Calculated properties

Sr2Pt2In(100) slab (C2/c, monoclinic), 14.9 Å film | AM05 | WF: 1.9 eV
Mg14MnGa (P-6m2, hexagonal) | HSE06 | largest on-site spin moment: 4.633 μ_B
CuBC4N4 (P-43m) | evGW0@PBEsol | 50th-percentile optical transition energy: 10.25 eV
LaPdSn2 (Cmcm), (100) surface, 9.0 Å film | r²SCAN | electronic density of states near the Fermi level (within about 0.2 eV): 0.490 states/eV per atom
Ga2Al4AsSb5 (Pmm2, orthorhombic), Pb atom occupying a Ga lattice site, 1 in 8 | LDA (remark: doubtful: it includes the strain energy of another functional's geometry) | substitution energy E_sub: 1.1 eV
Ba3NiRu2Ir3As6 (F222) | PBEsol | electronic density of states near the Fermi level (within about 0.4 eV): 0.579 states/eV per atom
Ti3VC3(001) slab (Cmcm, orthorhombic), 8.6 Å film | r²SCAN | electronic density of states near the Fermi level (within about 0.2 eV): 0.460 states/eV per atom
EuAg4In8 (C2/m, monoclinic) | HSE06 | electronic density of states near the Fermi level (within about 0.4 eV): 0.280 states/eV per atom | spin polarization near the Fermi level: 0.45 % | largest on-site spin moment: 7.018 μ_B
Mg2VRh5B2 (P4/mbm, tetragonal), Fe atom occupying a vanadium lattice site, 1 in 4 | PBEsol | electronic density of states near the Fermi level (within about 0.4 eV): 0.383 states/eV per atom | spin polarization near the Fermi level: 2.45 % | net spin magnetisation per cell: 4.498 μ_B | largest on-site spin moment: 3.045 μ_B
V4Ru4Ir5(101) slab (I4/m, tetragonal), 10.5 Å film | HSE12s | electronic density of states near the Fermi level (within about 0.2 eV): 0.655 states/eV per atom
Au3Ag4(001) slab (C2/m, monoclinic), 12.5 Å film | HISS (remark: doubtful) | electronic density of states near the Fermi level (within about 0.2 eV): 0.217 states/eV per atom
Cs2TlSb (Imm2), (010) surface, 9.4 Å film | WC | calculated direct gap E_g,dir: 0.525 eV